Within TASK on r2SCAN+rVV10 geometries, a wurtzite-phase Al0.67Sc0.33N(0001) layer between two molybdenum (110) contacts held at the same potential (8 cation planes thick, ordered alloy with zigzag chains of the rarer cation, bcc Mo strained to fit the film, abrupt single-domain model, with Hf in place of all the outermost cations at its top interface, at the bottom electrode) (remark: the same calculation in r2SCAN+rVV10 missed its lab check; includes any change in the interface's bonding) is found to have an n-type SBH difference between polarization states (away from minus toward the electrode) of -0.58 eV.
a shorted FeCAP made of (111)-oriented Pca21 Hf0.5Zr0.5O2 and Ru(0001) electrodes (6 cation planes thick, ordered alloy, hcp Ru strained to fit the film, abrupt single-domain model, polarization counted from cubic fluorite, with Pt in place of the metal of the electrode's first plane at its top interface, at the top electrode) was studied in TASK on r2SCAN+rVV10 geometries (remark: the same calculation in r2SCAN+rVV10 missed its lab check; includes any change in the interface's bonding), where its n-type SBH difference between polarization states (away from minus toward the electrode) equals 0.28 eV.
a wurtzite AlN(0001) film sandwiched between Ti-terminated TiN(111) electrodes under short-circuit conditions (8 cation planes thick, rock-salt TiN strained to fit the film, abrupt single-domain model, with 1/3 N added for each outermost cation at its top interface, at the top electrode) was studied in RPBE on r2SCAN+rVV10 geometries (remark: the same calculation in r2SCAN+rVV10 missed its lab check; includes any change in the interface's bonding), where its n-type SBH difference between polarization states (away from minus toward the electrode) equals -0.08 eV.
a shorted capacitor of polar (Pca21) ZrO2 (001) between Zr-ended ZrB2(0001) electrodes (8 cation planes thick, AlB2-type ZrB2 strained to fit the film, abrupt single-domain model, polarization counted from cubic fluorite) was studied in TASK on r2SCAN+rVV10 geometries (remark: the same calculation in r2SCAN+rVV10 missed its lab check; includes any change in the interface's bonding), where its n-type SBH difference between polarization states (away from minus toward the electrode) equals 0.38 eV.
a wurtzite Al0.86Sc0.14N(0001) film sandwiched between Ta-terminated TaN(111) electrodes under short-circuit conditions (film thickness 8 cation planes, less abundant cation ordered in zigzag chains, rock-salt-structured TaN strained in-plane to match the film, atomically sharp interfaces, single-domain state) was studied in LDA on r2SCAN+rVV10 geometries (remark: the same calculation in r2SCAN+rVV10 missed its lab check; an electrode reconstructed; includes any change in the interface's bonding), where its n-type SBH difference between polarization states (away from minus toward the electrode) equals -0.17 eV.
Within RPBE on r2SCAN+rVV10 geometries, a shorted capacitor of polar (Pca21) Hf0.5Zr0.5O2 (001) between Mo(110) electrodes (8 cation planes thick, ordered alloy, bcc Mo strained to fit the film, abrupt single-domain model, polarization counted from cubic fluorite, with 1/6 O added for each outermost cation at its top interface, at the top electrode) (remark: the same calculation in r2SCAN+rVV10 missed its lab check; includes any change in the interface's bonding) is found to have an n-type SBH difference between polarization states (away from minus toward the electrode) of -0.23 eV.
Within PBEsol on r2SCAN+rVV10 geometries, a shorted capacitor of wurtzite Al0.67Sc0.33N (0001) on Pt(111) and under Hf-ended HfN(111) (8 cation planes thick, ordered alloy with zigzag chains of the rarer cation, fcc Pt and rock-salt HfN strained to fit the film, abrupt single-domain model, at the bottom electrode) (remark: the same calculation in r2SCAN+rVV10 missed its lab check; a band edge may be pinned at the Fermi level; includes any change in the interface's bonding) is found to have an n-type SBH difference between polarization states (away from minus toward the electrode) of -0.57 eV.
Within spin-polarized r2SCAN+rVV10 on geometries relaxed without spin, a shorted capacitor of tetragonal (P4mm) KNbO3 (001) between Ru-ended RuAl(001) electrodes (16 cation planes thick, ending in NbO2 below and KO above, CsCl-type RuAl strained to fit the film, abrupt single-domain model, at the bottom electrode) (remark: the same calculation in r2SCAN+rVV10 missed its lab check; the electrode is strained by up to 5.8%; sensitive to the k-mesh; carriers spilled into the film in r2SCAN+rVV10, so barriers and fields reflect a pinned band edge, not the interface; includes any change in the interface's bonding) is found to have an n-type SBH difference between polarization states (away from minus toward the electrode) of 0.81 eV.
a short-circuited TiN(111)/Hf0.5Zr0.5O2(001)/TiN(111) capacitor with a polar Pca2_1 film and N-terminated electrodes (8 cation planes thick, ordered alloy, rock-salt TiN strained to fit the film, abrupt single-domain model, polarization counted from cubic fluorite, with 1/2 O added for each outermost cation at its top interface, at the bottom electrode) was studied in r2SCAN+rVV10 (remark: this method missed its lab check; an electrode reconstructed; includes any change in the interface's bonding), where its n-type SBH difference between polarization states (away from minus toward the electrode) equals -2.14 eV and its effective charge-screening length l_eff equals -0.149 Å.
Within LDA on r2SCAN+rVV10 geometries, a shorted capacitor of polar (Pca21) HfO2 (111) between Ag(111) electrodes (6 cation planes thick, fcc Ag strained to fit the film, abrupt single-domain model, polarization counted from cubic fluorite) (remark: the same calculation in r2SCAN+rVV10 missed its lab check; the electrode is strained by up to 7.0%; an electrode reconstructed; includes any change in the interface's bonding) is found to have an n-type SBH difference between polarization states (away from minus toward the electrode) of 0.59 eV.
Within r2SCAN+rVV10, a shorted capacitor of wurtzite Al0.67Sc0.33N (0001) on Al(111) and under Ru(0001) (8 cation planes thick, ordered alloy with zigzag chains of the rarer cation, fcc Al and hcp Ru strained to fit the film, abrupt single-domain model, at the top electrode) (remark: this method missed its lab check; an electrode reconstructed; includes any change in the interface's bonding) is found to have an n-type SBH difference between polarization states (away from minus toward the electrode) of -0.51 eV and an effective charge-screening length l_eff of -0.021 Å.
a wurtzite Al0.86B0.14N(0001) film sandwiched between N-terminated VN(111) electrodes under short-circuit conditions (8-cation-layer film, minority cations ordered in zigzag chains, rocksalt VN electrodes strained to the film lattice, monodomain) was studied in spin-polarized r2SCAN+rVV10 on geometries relaxed without spin (remark: the same calculation in r2SCAN+rVV10 missed its lab check; an electrode reconstructed; an interface reacted; sensitive to spin; includes any change in the interface's bonding), where its n-type SBH difference between polarization states (away from minus toward the electrode) equals 0.25 eV.
Within PBEsol on r2SCAN+rVV10 geometries, t-PbZr0.5Ti0.5O3(001) (space group P4mm) between Co-terminated CoAl(001) electrodes in short circuit (17 cation planes thick, ending in PbO, ordered alloy, CsCl-type CoAl strained to fit the film, abrupt single-domain model) (remark: the same calculation in r2SCAN+rVV10 missed its lab check; sensitive to spin; includes any change in the interface's bonding) is found to have an n-type SBH difference between polarization states (away from minus toward the electrode) of 0.75 eV.
a shorted FeCAP made of (111)-oriented Pca21 HfO2 and Ru(0001) electrodes (6 cation planes thick, hcp Ru strained to fit the film, abrupt single-domain model, polarization counted from cubic fluorite, with 1/2 O removed for each outermost cation at its top interface, at the top electrode) was studied in LDA on r2SCAN+rVV10 geometries (remark: the same calculation in r2SCAN+rVV10 missed its lab check; includes any change in the interface's bonding), where its n-type SBH difference between polarization states (away from minus toward the electrode) equals 0.08 eV.
Within LDA on r2SCAN+rVV10 geometries, a shorted FeCAP made of (001)-oriented Pca21 HfO2 and W(110) electrodes (8 cation planes thick, bcc W strained to fit the film, abrupt single-domain model, polarization counted from cubic fluorite, with 1/2 H added for each outermost cation at its top interface, at the bottom electrode) (remark: the same calculation in r2SCAN+rVV10 missed its lab check; includes any change in the interface's bonding) is found to have an n-type SBH difference between polarization states (away from minus toward the electrode) of -0.43 eV.
a short-circuited VN(111)/HfO2(001)/VN(111) capacitor with a polar Pca2_1 film and V-terminated electrodes (thickness: 8 cation planes, electrodes: VN (B1) strained to the film, model: abrupt single-domain, P reference: cubic fluorite) was studied in LDA on r2SCAN+rVV10 geometries (remark: the same calculation in r2SCAN+rVV10 missed its lab check; includes any change in the interface's bonding), where its n-type SBH difference between polarization states (away from minus toward the electrode) equals -0.50 eV.
Within PBEsol on r2SCAN+rVV10 geometries, a (0001) slab of GaN in the wurtzite structure between the SrO faces of shorted SrNbO3(001) electrodes (ferroelectric thickness 8 cation layers, mismatch strain applied to the cubic perovskite SrNbO3, abrupt junctions, one domain) (remark: the same calculation in r2SCAN+rVV10 missed its lab check; an electrode reconstructed; carriers spilled into the film in r2SCAN+rVV10, so barriers and fields reflect a pinned band edge, not the interface; includes any change in the interface's bonding) is found to have an n-type SBH difference between polarization states (away from minus toward the electrode) of 2.51 eV.
Within r2SCAN+rVV10, a wurtzite ZnO(0001) film sandwiched between C-terminated TaC(111) electrodes under short-circuit conditions (t_FE = 8 cation layers, TaC (rock salt) strained to the FE, abrupt interfaces, single domain) (remark: this method missed its lab check; carriers spilled into the film in r2SCAN+rVV10, so barriers and fields reflect a pinned band edge, not the interface; includes any change in the interface's bonding) is found to have an n-type SBH difference between polarization states (away from minus toward the electrode) of -1.88 eV and an effective charge-screening length l_eff of -0.088 Å.
a short-circuited Rh(111)/Hf0.5Zr0.5O2(111)/Rh(111) capacitor with the film in the ferroelectric Pca2_1 phase (6 cation planes thick, ordered alloy, fcc Rh strained to fit the film, abrupt single-domain model, polarization counted from cubic fluorite, with 1/2 O added and 1/2 H added for each outermost cation at its top interface, at the top electrode) was studied in RPBE on r2SCAN+rVV10 geometries (remark: the same calculation in r2SCAN+rVV10 missed its lab check; includes any change in the interface's bonding), where its n-type SBH difference between polarization states (away from minus toward the electrode) equals -0.25 eV.
Within RPBE on r2SCAN+rVV10 geometries, a wurtzite-phase Al0.67Sc0.33N(0001) layer between two niobium (111) contacts held at the same potential (film thickness: 8 cation planes, alloy order: zigzag minority-cation chains, electrodes: bcc Nb strained to the film, interfaces: abrupt, single domain) (remark: the same calculation in r2SCAN+rVV10 missed its lab check; the electrode is strained by up to 5.3%; includes any change in the interface's bonding) is found to have an n-type SBH difference between polarization states (away from minus toward the electrode) of 0.22 eV.
a shorted capacitor of wurtzite Al0.75Y0.25N (0001) between W(110) electrodes (8 cation planes thick, ordered alloy with zigzag chains of the rarer cation, bcc W strained to fit the film, single domain) was studied in LDA on r2SCAN+rVV10 geometries (remark: the same calculation in r2SCAN+rVV10 missed its lab check; the electrode is strained by up to 5.4%; an interface reacted; includes any change in the interface's bonding), where its n-type SBH difference between polarization states (away from minus toward the electrode) equals -0.77 eV.
a short-circuited TaN(111)/Hf0.5Zr0.5O2(001)/TaN(111) capacitor with a polar Pca2_1 film and Ta-terminated electrodes (8 cation planes thick, ordered alloy, rock-salt TaN strained to fit the film, abrupt single-domain model, polarization counted from cubic fluorite, with 1/2 O removed and 1/2 N added for each outermost cation at its top interface, at the bottom electrode) was studied in r2SCAN+rVV10 (remark: this method missed its lab check; an electrode reconstructed; a band edge is near the Fermi level in r2SCAN+rVV10, so carriers may spill into the film; electrons in the film probably pin an interface's barrier; includes any change in the interface's bonding), where its n-type SBH difference between polarization states (away from minus toward the electrode) equals -0.91 eV.
a shorted FeCAP made of (001)-oriented Pca21 Hf0.5Zr0.5O2 and W(110) electrodes (8 cation planes thick, ordered alloy, bcc W strained to fit the film, abrupt single-domain model, polarization counted from cubic fluorite, with Mo in place of the metal of the electrode's first plane at its top interface, at the top electrode) was studied in PBEsol with a finer k-mesh on r2SCAN+rVV10 geometries (remark: the same calculation in r2SCAN+rVV10 missed its lab check; includes any change in the interface's bonding), where its n-type SBH difference between polarization states (away from minus toward the electrode) equals -0.01 eV.
Within PBEsol with a finer k-mesh on r2SCAN+rVV10 geometries, a shorted capacitor of tetragonal (P4mm) BaTiO3 (001) between Ru(0001) electrodes (11 cation planes thick, ending in TiO2, hcp Ru strained to fit the film, abrupt single-domain model) (remark: the same calculation in r2SCAN+rVV10 missed its lab check; carriers spilled into the film in r2SCAN+rVV10, so barriers and fields reflect a pinned band edge, not the interface; includes any change in the interface's bonding) is found to have an n-type SBH difference between polarization states (away from minus toward the electrode) of 0.27 eV.